DFT results

PBEsol+SOC predicts that MoTi$_{5}$N$_{6}$ (P$\bar{6}$2m) has a theoretical electronic band gap of 0.00 eV. HISS+SOC predicts that BaMg2AgAl (I4mm) has a theoretical electronic band gap of 0.00 eV.